Calculated properties

Q: What does GGA-PBEsol give for Ag5Sn [R32]?
A: The volume is 17.6 Å3/atom.

Task: estimate the PET-OMat-S (machine-learned potential) result for CrFe4Pt [F-43m].
Answer: volume 12.5 Å3/atom